An O atom (in C7H9O2Si; bonded to C and Si; accepting an H bond from O) of the adsorbed product of the step O-SiPh(OMe)2* + H2O → O-SiPh(OH)(OMe)* + MeOH (earlier: SiPh(OMe)3 binds at O-H and loses OMe as MeOH) on hydroxylated α-cristobalite SiO₂(101) (single silanols, 4.9 OH/nm²) (0.61 nm⁻² coverage) was studied in HSE06 ΔSCF on r2SCAN+rVV10 geometries (remark: not checked against measurements; the product may have lower forms), where its core-level O 1s binding-energy shift (relative to O bonded to C and Si in gaseous SiPh(OMe)3) equals 0.21 eV.
Within HSE06 ΔSCF, an O atom (bonded to 2 Si at 1.63 to 1.66 Å with an angle of 130°; 3.4 Å from the defect's centre; 0.8 Å into the amorphous SiO2 from the interface) at a Si dangling bond (backed by three Si) (charge 0; spin moment 1 μB; 0.8 Å into the Si0.75Ge0.25 from the interface) in a stack of film of SiO₂ on (001) Si₀.₇₅Ge₀.₂₅ fully strained to Si (remark: atoms' shifts narrowly missed their lab check; one small model of the interface; the alloy is an ordered stand-in; the mean of any spin-split line) is found to have a core-level O 1s binding-energy shift (relative to the same atom without the defect) of 0.00 eV.
An O atom (bonded to 3 Ga at 1.84 to 1.96 Å; 5.1 Å into the β-Ga2O3 from the interface) in a stack of amorphous SiO2 on β-Ga2O3(001) was studied in r2SCAN ΔSCF on HSE06 geometries (remark: atoms' shifts narrowly missed their lab check; one small model of the interface), where its core-level O 1s binding-energy shift (relative to the mean line inside the β-Ga2O3) equals -0.01 eV.
Within HSE06 ΔSCF on r2SCAN geometries, an O atom (neighbours Ga at 1.83 Å (which has 4 O), Zn at 1.93 Å (5 O), In at 2.27 Å (6 O); H at 2.24 Å; 2.24 Å from the defect) at an O vacancy with one H 2.9 Å away (charge -1; as H on metal; the missing O was bonded to 2 Ga and 1 Zn; the metals nearest to the vacant site are In at 2.1 Å, In at 2.1 Å, Zn at 2.2 Å, Zn at 3.3 Å and Ga at 3.4 Å) in amorphous InGaZnO_x (In/Ga/Zn molar ratio 2/1/2) (remark: not checked against measurements; a learned potential made the glass; it may ionize in a larger cell; metals trap two of the electrons, and in HSE06 such forms are almost never as stable as charge +1; includes a lasting rearrangement of the glass; without the cell's charged background, about 0.2 eV higher per unit of positive charge) is found to have a core-level O 1s binding-energy shift (relative to its element's mean in the defect-free film) of -0.76 eV.
Within HSE06 ΔSCF, an O atom (bonded to 3 Si at 1.75 to 1.87 Å; 1.7 Å from the defect's centre; 4.4 Å into the amorphous SiO2 from the interface) at an O vacancy (charge +2; 5.7 Å into the amorphous SiO2 from the interface) in a stack of orthorhombic-phase (100) Hf₀.₅Zr₀.₅O₂ on top of a-SiO₂ (remark: atoms' shifts narrowly missed their lab check; one small model of the interface; the alloy is an ordered stand-in; includes a wider rearrangement of the stack) is found to have a core-level O 1s binding-energy shift (relative to the same atom without the defect) of 2.74 eV.
Within LAK ΔSCF on r2SCAN geometries, an O atom (neighbours Ga at 2.00 Å (which has 5 O), In at 2.09 Å (5 O), In at 2.13 Å (6 O)) in non-crystalline In-Ga oxide of metal composition In:Ga = 1:1 (defect-free quenched configuration #7) (remark: not checked against measurements; a learned potential made the glass) is found to have a core-level O 1s binding-energy shift (relative to its element's mean in the defect-free film) of -0.45 eV.
An O atom (bonded to C; one of 4 alike) of intact adsorbed Mo(CO)6 on clean (101) face of TiO₂ in the anatase structure (0.86 nm⁻² coverage) was studied in r2SCAN ΔSCF on r2SCAN+rVV10 geometries (remark: not checked against measurements), where its core-level O 1s binding-energy shift (relative to O bonded to C in gaseous hexacarbonylmolybdenum) equals -0.27 eV, its initial-state part of the O 1s shift (relative to O bonded to C in gaseous hexacarbonylmolybdenum) equals 0.74 eV and its final-state (screening) part of the O 1s shift (relative to O bonded to C in gaseous hexacarbonylmolybdenum) equals -1.01 eV.
Within r2SCAN ΔSCF on r2SCAN+rVV10 geometries, an O atom (bonded to C, and to Si of the surface) of intact adsorbed acetic acid on bare silicon (111) in the adatom and rest-atom (2×2) reconstruction (0.65 nm⁻² coverage) (remark: not checked against measurements; the real surface's full reconstruction is left out; at best metastable, as a reacted form is lower; a bond of the surface opens) is found to have a core-level O 1s binding-energy shift (relative to O bonded to C in gaseous AcOH) of -2.02 eV, an initial-state part of the O 1s shift (relative to O bonded to C in gaseous AcOH) of 1.12 eV and a final-state (screening) part of the O 1s shift (relative to O bonded to C in gaseous AcOH) of -3.14 eV.
An O atom (bonded to 3 Hf at 2.02 to 2.13 Å; 2.7 Å from the defect's centre; 4.5 Å into the monoclinic HfO2(010) from the electrode's outer plane) at interstitial C (2.1 Å into the monoclinic HfO2(010) from the electrode's outer plane) in a stack of monoclinic HfO2(010) between TiN(001) electrodes was studied in PBEsol ΔSCF on r2SCAN geometries (remark: atoms' shifts narrowly missed their lab check; one small model of the interface; the stack has a lower, rebuilt form; includes a wider rearrangement of the stack; atoms move off their sites; the shift's zero is unsure by a few tenths of an eV), where its core-level O 1s binding-energy shift (relative to the mean line 3 to 5.5 Å from the metal in the monoclinic HfO2(010) without the defect) equals -0.67 eV, its initial-state part of the O 1s shift (relative to the mean line 3 to 5.5 Å from the metal in the monoclinic HfO2(010) without the defect) equals -0.65 eV and its final-state (screening) part of the O 1s shift (relative to the mean line 3 to 5.5 Å from the metal in the monoclinic HfO2(010) without the defect) equals -0.02 eV.
Within PBEsol ΔSCF on r2SCAN geometries, the (Hᵢ–V_O) defect complex in cuprite dicopper oxide (charge +1, atom: O with 4 Cu at 1.84 to 1.85 Å, 3.6 Å from the defect) (remark: such values missed their lab check; the H fills the vacancy) is found to have a core-level O 1s binding-energy shift (relative to the perfect crystal) of 0.46 eV.
Within PBEsol ΔSCF on r2SCAN geometries, an O atom (bonded to 1 Ti at 2.04 Å, 2 Hf at 2.12 to 2.20 Å and 1 La at 2.51 Å; bonded to the added La; 2.1 Å into the amorphous HfO2 from the electrode's outer plane) at La on Hf's site (2.7 Å into the amorphous HfO2 from the electrode's outer plane) in a stack of amorphous HfO2 between Ti3AlC(001) electrodes (remark: atoms' shifts narrowly missed their lab check; one small model of the interface; the stack's own moments are left out; the shift's zero is unsure by a few tenths of an eV) is found to have a core-level O 1s binding-energy shift (relative to the mean line 3 to 5.5 Å from the metal in the amorphous HfO2 without the defect) of -0.08 eV, an initial-state part of the O 1s shift (relative to the mean line 3 to 5.5 Å from the metal in the amorphous HfO2 without the defect) of 0.29 eV and a final-state (screening) part of the O 1s shift (relative to the mean line 3 to 5.5 Å from the metal in the amorphous HfO2 without the defect) of -0.37 eV.
Within HSE06 ΔSCF, an O atom (bonded to 2 Si at 1.64 to 1.65 Å with an angle of 153°; 2.5 Å from the defect's centre; 4.4 Å into the amorphous Si4O5N2 from the other interface) at a Si dangling bond (backed by two N and one O) with added OH (charge 0; 4.2 Å into the amorphous Si4O5N2 from the interface) in a stack of Si₄O₅N₂ on (001) silicon (remark: atoms' shifts narrowly missed their lab check; one small model of the interface) is found to have a core-level O 1s binding-energy shift (relative to the same atom without the defect) of 0.21 eV.
The (Y_La–Y_La) defect complex in hexagonal lanthanum(III) oxide (space group P3̄m1) (charge 0, atom: O with 2 Y at 2.24 to 2.33 Å and 2 La at 2.35 Å, 2.2 Å from the defect) was studied in r2SCAN ΔSCF (remark: such values missed their lab check), where its core-level O 1s binding-energy shift (relative to the same site in the perfect crystal) equals 0.02 eV, its core-level O 1s binding-energy shift (relative to the mean over O's sites in the perfect crystal) equals 0.15 eV, its initial-state part of the O 1s shift (relative to the same site in the perfect crystal) equals -0.11 eV and its final-state (screening) part of the O 1s shift (relative to the same site in the perfect crystal) equals 0.13 eV.
Within r2SCAN ΔSCF on HSE06 geometries, an O atom (bonded to 1 Ga at 1.89 Å and 3 Zn at 1.91 to 2.08 Å; 2.9 Å from the defect's centre; 3.8 Å into the amorphous InGaZn4O7 from the interface) at an O vacancy (charge 0; 1.0 Å into the amorphous InGaZn4O7 from the interface) in a stack of amorphous Al₂O₃/amorphous InGaZn₄O₇ heterostructure (remark: atoms' shifts narrowly missed their lab check; one small model of the interface; includes a wider rearrangement of the stack; atoms move off their sites) is found to have a core-level O 1s binding-energy shift (relative to the same atom without the defect) of -0.04 eV.
An O atom (of a hydroxyl; neighbours Ga at 1.90 Å (which has 4 O), In at 2.24 Å (6 O), In at 2.57 Å (4 O); H at 0.989 Å; 0.99 Å from the defect) at interstitial H (charge -1; as a hydroxyl; nearest metals Ga at 2.4 Å, Ga at 2.8 Å, Zn at 2.8 Å, In at 2.9 Å and In at 3.1 Å) in amorphous In-Ga-Zn oxide (In:Ga:Zn = 2:3:1) was studied in r2SCAN ΔSCF (remark: a learned potential made the glass; it may ionize in a larger cell; metals trap two of the electrons, and in HSE06 such forms are almost never as stable as charge +1; includes a lasting rearrangement of the glass; without the cell's charged background, about 0.2 eV higher per unit of positive charge), where its core-level O 1s binding-energy shift (relative to its element's mean in the defect-free film) equals 1.57 eV.
Within HSE06 ΔSCF on r2SCAN geometries, an O atom (neighbours Zn at 1.92 Å (which has 3 O), Zn at 1.93 Å (4 O), Zn at 1.97 Å (4 O), Zn at 2.13 Å (5 O); 3.31 Å from the defect) at an O vacancy (charge +2; the missing O was bonded to 1 In and 3 Zn; nearest metals Zn at 2.3 Å, In at 2.4 Å, Zn at 2.8 Å, Zn at 2.9 Å and Zn at 3.0 Å) in non-crystalline In-Zn oxide of metal composition In:Zn = 1:2 (remark: not checked against measurements; a learned potential made the glass; without the cell's charged background, about 0.2 eV higher per unit of positive charge) is found to have a core-level O 1s binding-energy shift (relative to its element's mean in the defect-free film) of 0.50 eV.